{"compound": "KScTe2", "space_group": "R-3m, No. 166", "method": "HSE", "calculated minimum direct band gap [eV]": 2.25, "calculated E_g^SOC [eV]": 1.29}
{"compound": "Bi5O4S2Cl3", "space_group": "I4mm", "method": "r2SCAN+rVV10", "remark": "or more", "maximum directional electron effective mass [m_e]": 50, "largest principal effective mass of holes [m_e]": 50}
{"compound": "LiHfON", "space_group": "Pmmn, No. 59", "method": "a calculation of effective masses (r2SCAN on HSE06's structure, without spin-orbit coupling)", "splitting between the spin-up and spin-down valence band maxima [eV]": 0.00, "mean m* of the heavier charge carrier (r²SCAN) [m_e]": 0.41}
{"compound": "TlAs4O6Br", "space_group": "P6/mmm, No. 191", "method": "rev-vdW-DF2", "calculated bandgap [eV]": 3.0}